* MgNiF4 (Cmmm): GGA-PBE ρ 3.853 g/cc, average distance from each atom to its closest neighbor 2.017 Å, unit-cell parameter a 6.622 Å, b-axis lattice constant 6.672 Å, c 3.102 Å, mean distance between the nickel site and the 6 closest atoms 2.033 Å
* CoCu (P-3m1): GGA-PBE cell volume per atom 11.4 Å3/atom